DFT results

At the PBE0-D3(BJ) on r2SCAN+rVV10 geometries level, one N2 molecule in vitreous HfAl2O5 (at one cell's bottleneck, in a ring of 4 Al, 1 Hf and 5 O atoms, centred 1.92 Å from the nearest atom of the undisturbed glass, closest contact N to Hf 2.29 Å) (remark: not checked against measurements; a learned potential made the glass; for the intact gas, which may also react with the glass; counted from a lower form of the glass) shows a percolation barrier for diffusion through the glass, measured from the deepest site of 2.34 eV.
At the harmonic transition-state theory on optB88-vdW//rev-vdW-DF2 level, the reaction Co(acac)2* → Co(CH3C(O)CHC(CH2)O)(acac)* + H* on Co/Si-terminated CoSi(100) precovered with 14.1 Si per nm² (1.56 nm² cell, acac: acetylacetonate) (remark: the same calculation in rev-vdW-DF2 missed its lab check on clean surfaces' barriers; the surface itself rearranges; an adsorbed state may be short-lived; may be too fast, as any rise to the separated fragments isn't counted) shows a log10 of the forward rate constant in s⁻¹ at 200 °C of 1.2, a log10 of the forward rate constant in s⁻¹ at 300 °C of 3.1 and a log10 of the forward rate constant in s⁻¹ at 400 °C of 4.5.
At the TASK level, N replacing O, plus added H, near the interface of an amorphous HfO2 layer on amorphous InGaZn4O7 (2.7 Å into the amorphous InGaZn4O7 from interface 1) (remark: one site in one model; shallow levels aren't counted; the passivant doesn't stay bonded at the defect; includes a wider rearrangement of the stack; its depth differs with its charge) shows a thermodynamically stable charge state with E_F at the valence band maximum of amorphous InGaZn4O7 of 5 e.
At the optB88-vdW on rev-vdW-DF2 geometries level, an ordered monolayer of the phosphonic acid C10H6F17O3P (R-PO(OH)2 → RPO3* + H2, R = 1H,1H,2H,2H-perfluorodecyl) on bare Au(111) (3.43 molecules per nm², 1 per cell) (remark: not checked against measurements; noisy by about 0.05 eV; without the herringbone reconstruction) shows a substrate workfunction (WF) before SAM deposition of 5.49 eV.
At the ωB97M-V//ωB97X-D3(BJ) level, Mn(OH)(hfac)(g) → Mn(OH)(g) + hfac(g) (hfac: hexafluoroacetylacetonato) (remark: not checked against measurements) shows a dissociation energy at 0 K of 4.73 eV.
At the HSE06-D3(BJ)//r2SCAN+rVV10 level, a neutral N atom on Ge's site in bare germanium (001) wafer surface, 2×1 reconstructed (1.28 nm² cell) (remark: r2SCAN+rVV10 missed its lab check; its electronic state is in doubt) shows a ΔE_seg (L9 → L1, surface layer), <0 favourable of -1.84 eV.
According to HSE, a Ta atom occupying a Hf lattice site (Ta(Hf)) in ordered Hf0.5Zr0.5O2 in #7 (net spin 0 μB at charge +1 and 1 μB at charge 0) (remark: the host also self-traps holes; such values missed their lab check) has an emission FWHM at 0 K for hole capture in charge state 0 of 0.55 eV.
According to HSE06 on r2SCAN geometries, a Zn atom (bonded to 4 O; 2.35 Å from the defect) at interstitial H (charge -1; as H on metal; nearest metals Zn at 1.6 Å, In at 2.0 Å, Zn at 2.4 Å, Zn at 2.6 Å and Zn at 3.2 Å) in amorphous 5:1:6 indium-gallium-zinc oxide (remark: such values missed their lab check; a learned potential made the glass; usually not the lowest form at this charge; includes a lasting rearrangement of the glass) has a ⁶⁷Zn C_Q of -19.8 MHz.